LiMg5 (space group P-62m, No. 189), using the Mg5Zn cell parameters; vdW-DF3-opt1; density of electronic states g(E) within roughly 0.2 eV on either side of the Fermi level: 0.326 states/eV per atom
CaLaMg4 (space group Immm); GGA-PBEsol; bulk modulus K: 30 GPa
Al2BaC2 (space group P-3m1, No. 164); r²SCAN+D3(BJ); formation energy per atom: -0.1 eV/atom
Hg5S2Se2Te (space group I-4m2, No. 119); Stillinger-Weber (force field); min. optical phonon freq. at Γ (imag. as negative): 35.29 cm-1
Cd2K2OSe2 (space group C2/m, No. 12), (010) biaxial strain, ε_∥ = +3%, ε_⊥ = 0; r2SCAN meta-GGA; min. optical phonon freq. at Γ (imag. as negative): 58.81 cm-1
Pt2HfGe3 (space group Pm, No. 6); GGA-PBEsol; formation energy per atom: -0.4 eV/atom
Zr2Mo3HfC2N4 (space group Amm2, No. 38); HSE06 hybrid DFT; calculated bandgap energy: 0.0 eV
GaIn3Sb4 (space group Amm2, No. 38); PET-MAD-S 1.6+D3(BJ) (machine-learned potential); formation energy per atom: -0.2 eV/atom
BiPbCsCl6 (space group P312, No. 149); GGA-PBEsol; formation energy per atom: -1.3 eV/atom
Hg5MgSe4Te2 (space group P3m1, No. 156), biaxial ε_∥ = -2%, (0001) plane; LC-ωPBE; calculated min. direct gap: 4.093 eV; energy difference ΔE with respect to the unstrained lattice: 7.661 meV per atom; average in-plane stress (σ_xx + σ_yy)/2 (tensile > 0): -2.091 GPa
SnZnAsSb (space group I212121, No. 24); PET-OMAD-S (machine-learned potential); bulk modulus K: 51 GPa
Rh9V2Hf (space group P-3m1, No. 164); r2SCAN meta-GGA; density ρ: 11.95 g cm⁻³; mean nearest-neighbour (NN) spacing: 2.659 Å; a: 5.409 Å; lattice constant c: 6.615 Å; average distance between V and its 12 nearest neighbours: 2.689 Å; average distance between Hf and its 12 nearest neighbours: 2.733 Å